Within BEEF-vdW on rev-vdW-DF2 geometries, an ordered monolayer of the phosphonic acid C11H25O3P (R-PO(OH)2 → RPO3H* + ½ H2, R = undecyl) on adsorbate-free Cu(111) surface (4.55 molecules per nm², 1 per cell) (remark: this kind of calculation missed its lab check; such changes were mostly too negative) is found to have an overlayer-induced change in work function ΔW of -0.88 eV.